DFT results

Within r²SCAN and r²SCAN+rVV10, CHF2KO4S2 [P21/c] is found to have a high-frequency relative permittivity of 2.35, an ε_ionic of 2.18, a refractive index n of 1.53, an optical anisotropy Δn of 0.134, a below-gap reflectance of 0.044 and an electronic polarizability of 11.0 Å³ per formula unit.

Within DFT-HSE06, NiO2 [P63mc] is found to have a high-frequency relative permittivity of 8.92, a refractive index n of 2.99, an optical anisotropy Δn of 1.556, a below-gap reflectance of 0.248 and an electronic polarizability of 5.01 Å³ per formula unit.